DFT results

| Crystal | Symmetry | System | Functional | Remark | Result | lab value |
|---|---|---|---|---|---|---|
| rhombohedral BaLa2SnO6 | R3, #146 | +3% uniaxial strain along [0001] | RS-DDH | - | calculated smallest direct gap 5.679 eV | - |
| monoclinic SOCl2 | P21/m, #11 | at 2 GPa | HSE06+D3(BJ) | - | calculated band gap 4.4 eV | - |
| tetragonal MgHgF4 | P4/mmm, #123 | - | hybrid DFT (HSE06) | - | calculated band gap 4.1 eV | - |
| tetragonal Pt2AuZn3 | P4/mmm, #123 | - | r2SCAN+D3(BJ)-ATM | - | calculated band gap 0.0 eV | - |
| tetragonal LiCu2VS4 | P-42m, #111 | - | DD-r2SCANH | - | calculated band gap 2.5 eV | - |
| Zr3AuGa5 | P-62m | - | DFT-PBEsol | - | formation energy -0.5 eV per atom | - |
| monoclinic ZrWO4 | Pc, #7 | - | DFT (r2SCAN) | doubtful: the cell and its end members may not have kept one structure | energy of mixing from ZrO2 and WO2 in the P21/c structure 70.10 meV/atom | - |
| trigonal InGa2P3 | P3m1, #156 | +0.8% biaxial strain in the (0001) plane | DFT-PBEsol | - | volume 22 Å³ per atom | - |
| monoclinic W2TaVC2 | Cm, #8 | - | AM05 | - | formation energy -0.2 eV per atom | - |
| orthorhombic K2MgBrClI2 | Immm, #71 | - | hybrid DFT (HSE06) | - | calculated band gap 4.5 eV | - |
| Zr2GaC MAX phase | - | - | optB88-vdW | - | volume 17 Å³ per atom | - |
| trigonal Si2GeSn | P3m1, #156 | - | GFN1-xTB (tight binding) | - | volume 25 Å³ per atom | - |
| trigonal ZrMoS3Te | P3m1, #156 | - | r2SCAN+D3(BJ) | doubtful: two programs disagree under rVV10 | net magnetic moment 0.1 μB per atom | - |
| monoclinic Sc4GeO8 | C2/m, #12 | - | DFT (r2SCAN) | doubtful: two programs disagree under PBEsol | lattice constant a 12.18 Å | - |
| Ga3AlNAs3 | Pm | +0.5% biaxial strain in the (001) plane | MACE-MPA-0+D3(BJ) (machine-learned potential) | without LO-TO splitting | highest zone-center phonon frequency 438 cm⁻¹ | - |
| tetragonal AlSbO4 | I-4, #82 | - | HSE06@PBE | - | calculated smallest direct gap 5.140 eV | - |
| 4H-SiC | P63mc | +1.5% biaxial strain in the (10-10) plane | DFT (r2SCAN) | - | calculated band gap 2.4 eV | unstrained SiC (4H, P63mc): band gap = 3.26 eV (300 K) |
| tetragonal Ga5P3Sb2 | I-4m2, #119 | - | DFT-PBEsol | - | mean electron effective mass 0.06 electron masses | - |
| L12 CrCo3 | - | - | DFT-PBEsol | doubtful: the cells may be in different spin or electronic states, so their differences needn't come from the stated change | density of states within about 0.2 eV of the Fermi level 1.223 states/eV per atom; mean Fermi velocity 2.469 10⁵ m/s; spin polarisation near the Fermi level -28.24 %; largest spin moment on one atom 1.139 μB | - |
| TiSi3C4 | P3m1 | - | mBEEF | - | volume 11 Å³ per atom | - |
| SrPb5Se6 | C2/m | - | r2SCAN+SOC | - | calculated band gap 0.7 eV | - |
| monoclinic In3Ga2As4P | Cm, #8 | - | hybrid DFT (HSE06) | - | formation energy -0.4 eV per atom | - |
| Ag2In2SeSTe2 | P1 | - | hybrid DFT (HSE06) | - | calculated band gap 1.0 eV | - |
| trigonal WVS2Se2 | P3m1, #156 | - | rVV10 | without LO-TO splitting | highest zone-center phonon frequency 389 cm⁻¹ | - |
| Ag3Au2Zn | P4/mmm | - | v2-sregTM | - | density of states within about 0.2 eV of the Fermi level 0.285 states/eV per atom | - |
| tetragonal Ga2SiSe | I-42d, #122 | +0.5% biaxial strain in the (100) plane | DFT (r2SCAN) | - | calculated band gap 1.3 eV | - |
| GaAlAsSb | P3m1 | -3.6% biaxial strain in the (0001) plane | DFT-PBEsol | - | energy relative to the unstrained cell 32.38 meV/atom; mean in-plane stress, positive in tension -5.743 GPa | - |
| hcp Au | - | started as hcp | DFT (r2SCAN) | - | resistivity times mean free path, ρλ (in the basal plane) 8.219 10⁻¹⁶ Ω m²; resistivity times mean free path, ρλ (along c) 8.944 10⁻¹⁶ Ω m² | - |
| cubic TiNbMoCu | F-43m, #216 | +0.5% biaxial strain in the (001) plane | DFT (r2SCAN) | - | density 8.006 g/cm³; mean distance to the nearest neighbour 2.725 Å; shortest distance from Nb to its first shell of neighbours 2.725 Å; longest distance from Nb to its first shell of neighbours 2.725 Å; strain normal to the (001) plane -0.678 % | - |
| trigonal Fe2Si | P-3m1, #164 | +1% biaxial strain in the (0001) plane | DFT-PBEsol | - | net magnetic moment 0.7 μB per atom | - |
| tetragonal Y3Pd2Cu | P4/mmm, #123 | - | DFT-PBEsol | - | bulk modulus 92 GPa | - |
| cubic Mg4PtAu3Sb4 | P-43m, #215 | - | DFT (r2SCAN) | - | bulk modulus 86 GPa | - |